Formula & Symmetry & measured & Theory & Static permittivity \\
\hline
RbAsF6 & R-3 & - & r²SCAN+rVV10 & 4.3 \\
tetragonal rubidium sodium magnesium fluoride RbNaMg$_{2}$F$_{6}$ & No. 99 & - & r2SCAN meta-GGA & 14.2 \\
orthorhombic barium thorium oxide BaThO$_{3}$ & No. 74 & - & r²SCAN+rVV10 & 25.1 \\
monoclinic sodium titanium oxide Na$_{2}$TiO$_{3}$ & No. 12 & - & HSE06 hybrid DFT & 33.9 \\
monoclinic sodium aluminum vanadium oxide NaAlV$_{2}$O$_{7}$ & No. 14 & - & r2SCAN meta-GGA & 9.1 \\
trigonal cesium hafnium fluoride Cs$_{2}$HfF$_{6}$ & No. 164 & - & r2SCAN meta-GGA & 7.3 \\
tetragonal strontium bismuth oxide Sr$_{4}$Bi$_{2}$O & No. 107 & - & r²SCAN+rVV10 & 21.1 \\
monoclinic cesium palladium platinum selenide CsPdPtSe$_{3}$ & No. 12 & - & r²SCAN+rVV10 & 10.6 \\
rhombohedral thorium vanadium nitride ThVN$_{3}$ & No. 161 & - & r2SCAN meta-GGA & 117.3 \\
orthorhombic cesium vanadium oxide CsVO$_{3}$ & No. 57 & - & r2SCAN meta-GGA & 7.3 \\
NaLi2Sb & R3m & - & r2SCAN meta-GGA & 26.8 \\
orthorhombic Li$_{2}$HF & No. 26 & - & r2SCAN meta-GGA & 5.1 \\
monoclinic Mg$_{6}$V$_{4}$As$_{2}$O$_{21}$ & No. 5 & - & r2SCAN meta-GGA & 28.6 \\
monoclinic lutetium magnesium fluoride LuMgF$_{5}$ & No. 15 & - & r2SCAN meta-GGA & 6.8 \\
trigonal Na$_{3}$Ac$_{3}$Se$_{2}$S$_{4}$ & No. 164 & - & r2SCAN meta-GGA & 13.4 \\
trigonal BiSbSe$_{2}$S & No. 156 & - & r²SCAN+rVV10 & 104.7 \\
monoclinic PbGeS$_{3}$ & No. 4 & - & r²SCAN+rVV10 & 20.9 \\
trigonal Na$_{2}$BaMgV$_{2}$O$_{8}$ & No. 147 & - & r2SCAN meta-GGA & 11.2 \\
CsTaO3 & R3m & - & r2SCAN meta-GGA & 13.9 \\
tetragonal NaMgPO$_{4}$ & No. 82 & - & r²SCAN+rVV10 & 4.9 \\
hexagonal Li$_{8}$GeO$_{6}$ & No. 185 & - & r2SCAN meta-GGA & 7.2 \\
orthorhombic Be$_{2}$ThB$_{2}$O$_{7}$ & No. 31 & - & DFT (PBEsol) & 22.7 \\
LiSnBr3 & R3c & - & DFT (PBEsol) & 19.9 \\
rhombohedral ScP$_{3}$O$_{9}$ & No. 146 & - & r2SCAN meta-GGA & 4.4 \\
trigonal sodium lithium titanium oxide Na$_{3}$LiTi$_{2}$O$_{6}$ & No. 151 & - & HSE06 hybrid DFT & 27.3 \\
cubic CsCaCl$_{3}$ & - & - & r²SCAN+rVV10 & 8.3 \\
rhombohedral sodium strontium arsenide Na$_{4}$SrAs$_{2}$ & No. 166 & - & r²SCAN+rVV10 & 17.4 \\
tetragonal KB$_{5}$C & No. 129 & - & r2SCAN meta-GGA & 6.8 \\
O-form P$_{2}$O$_{5}$ & - & - & r²SCAN+rVV10 & 4.8 \\
tetragonal thallium actinium telluride TlAcTe$_{2}$ & No. 141 & - & r²SCAN+rVV10 & 18.1 \\
NaLiCu2O4 & P-1 & - & DFT (PBEsol) & 14.6 \\
TiO2-II & Pbcn & TiO2 (rutile, P42/mnm): static permittivity 173 (single crystal, along the principal crystal axis) & r²SCAN+rVV10 & 59.9 \\